Li2Zn3Te4 (P-43m) by DFT (PBEsol) → K$_0$ 37 GPa